First-principles data

Holes in ZnS (space group P3m1) was studied in r2SCAN with spin–orbit coupling, where its Seebeck coefficient at 300 K (doping 1e+18 per cm³) equals 558 μV/K, its Seebeck coefficient at 300 K (doping 1e+19 per cm³) equals 362 μV/K, its Seebeck coefficient at 300 K (doping 1e+20 per cm³) equals 186 μV/K and its Seebeck coefficient at 300 K (doping 1e+21 per cm³) equals 63 μV/K. Within r2SCAN meta-GGA, trigonal ZnMnSe2 (space group P3m1) is found to have a rms displacement along one axis at 0 K (Zn) of 0.050 Å, a rms displacement along one axis at 0 K (Mn) of 0.052 Å and a rms displacement along one axis at 0 K (Se) of 0.044 Å. V2Ni9Cu (space group P4/mmm) was studied in r2SCAN meta-GGA, where its Curie temperature equals 32 K, its mean field temperature equals 41 K and its Curie Weiss temperature equals 41 K. tetragonal CrNi5Pd2 (space group I4/mmm) was studied in r2SCAN with spin–orbit coupling, where its magnetic anisotropy constant equals -0.20 MJ/m³ and its magnetic anisotropy energy equals -0.020 meV per magnetic atom. An Al dopant on a Ti site (AlTi) in orthorhombic CaTi2O5 (space group Pbam) (4e site at (0, 0, 0.24), most favorable growth conditions for the defect) was studied in r2SCAN with HSE06 band edges (remark: further charges may be stable), where its formation energy with Fermi level at valence band top (charge 0) equals 1.63 eV and its formation energy with Fermi level at valence band top (charge -1) equals 2.76 eV. monoclinic K2Ca2IrO6 (space group C2/m) was studied in r2SCAN with spin–orbit coupling, where its orbital moments (spins along [0.46 0 1], Ir) equals -0.032 μB and its orbital moments (spins along b, Ir) equals -0.019 μB. Within r2SCAN shifted to the HSE06 gap, CuRuO(AsO4) (space group P-1) is found to have a theoretical onset above band gap of 0.20 eV, an onset of direct absorption at 10 per μm of 1.68 eV, a direct absorption at 589 nm of 37 per μm and an efficiency of an ideal solar cell 0.5 μm thick by direct absorption of 25.8 %. Within r2SCAN+U+rVV10 shifted to the HSE06 gap, KMnH2Cl8 (space group P-1) is found to have a theoretical onset above band gap of 0.10 eV, an onset of direct absorption at 10 per μm of 1.55 eV, a direct absorption at 589 nm of 11 per μm and an efficiency of an ideal solar cell 0.5 μm thick by direct absorption of 30.4 %. Within r2SCAN+rVV10 with HSE06 band edges, tetragonal PbTiO3(100) deposited on Bi2OS2(001) is found to have a valence offset (film less substrate) of -0.95 eV and a conduction offset (film less substrate) of 1.23 eV. orthorhombic rubidium metavanadate (RbVO3) (space group Pbcm) (temperature: 300 K) was studied in r2SCAN meta-GGA, where its lattice thermal conductivity within one 100 nm grain (a) equals 0.70 W/(m K), its lattice thermal conductivity within one 100 nm grain (b) equals 1.1 W/(m K) and its lattice thermal conductivity within one 100 nm grain (c) equals 2.4 W/(m K). An Al dopant on a Sn site (AlSn) in rhombohedral Ba6SnNb4O18 (space group R-3m) (in the growth limit that most favours this defect) was studied in r2SCAN with HSE06 band edges, where its formation energy with Fermi level at valence band top (charge -1) equals 2.76 eV. tetragonal Ba2MnS4 (space group I4/mmm) was studied in r2SCAN with spin–orbit coupling, where its orbital moments (spins along c, Mn) equals 0.007 μB and its orbital moments (spins along a, Mn) equals 0.002 μB. Hole-type charge carriers in monoclinic sodium ethanedioate (Na2C2O4) (space group P21/c) was studied in HSE06 with spin–orbit coupling, where its highest power factor over relaxation time (600 K) equals 29 ×10¹⁰ W/(m K² s) and its highest power factor over relaxation time (900 K) equals 26 ×10¹⁰ W/(m K² s). Sr2PtZn4Ga3 (space group P-4m2) was studied in r2SCAN meta-GGA, where its field gradient Vzz (Pt) equals 14.7 ×10²¹ V/m² and its field gradient's asymmetry (Pt) equals 0.00. Na in an interstitial position (Na_i) in tetragonal perovskite barium metatitanate (in the growth limit that most favours this defect) was studied in r2SCAN with HSE06 band edges (remark: By its imaginary polar vibration the perfect crystal would distort at 0 K, and these numbers are for the undistorted form), where its formation energy with Fermi level in mid gap equals 1.43 eV. Within r2SCAN meta-GGA, tetragonal Ag2Au2Sb (space group P4/mbm) is found to have a field gradient Vzz (Au) of 5.60 ×10²¹ V/m², a field gradient's asymmetry (Au) of 0.48, a quadrupole coupling size (Au) of 74.0 MHz and a highest NQR line (Au) of 38.4 MHz. The 197Au Mössbauer effect in hexagonal AgAuZn (space group P-6m2) was studied in r2SCAN meta-GGA, where its quadrupole splitting (Au) equals -0.42 mm/s, its field gradient Vzz (Au) equals -3.99 ×10²¹ V/m² and its field gradient's asymmetry (Au) equals 0.00. orthorhombic La2MnNiSi4 (space group Amm2) was studied in r2SCAN meta-GGA, where its Curie Weiss temperature equals 189 K. Within r2SCAN meta-GGA, monoclinic CoNi4Pt3 (space group C2/m) is found to have a field gradient's asymmetry (Co) of 0.21. tetragonal La2Pd3AuGa4 (space group P-4m2) was studied in r2SCAN meta-GGA, where its quadrupole coupling size (Au) equals 68.2 MHz and its highest NQR line (Au) equals 34.1 MHz. NiAuSn2 (space group P-3m1) was studied in r2SCAN meta-GGA, where its field gradient Vzz (Au) equals -23.8 ×10²¹ V/m² and its field gradient's asymmetry (Au) equals 0.00. hexagonal SrFe6Ge6 (space group P6/mmm) was studied in r2SCAN with spin–orbit coupling, where its orbital moments (spins along c, Fe) equals 0.062 μB and its orbital moments (spins along a, Fe) equals 0.062 μB. A Mg self-interstitial (Mg_i) in orthorhombic magnesium metasilicate perovskite (in the growth limit that most favours this defect) was studied in r2SCAN with HSE06 band edges (remark: further charges may be stable), where its formation energy with Fermi level at valence band top (charge +1) equals 3.84 eV and its formation energy with Fermi level at valence band top (charge 0) equals 7.72 eV. Within r2SCAN meta-GGA, orthorhombic TmAgSe2 (space group P212121) is found to have a rms displacement along one axis at 0 K (Ag) of 0.054 Å, a rms displacement along one axis at 0 K (Tm) of 0.036 Å and a rms displacement along one axis at 0 K (Se) of 0.043 Å.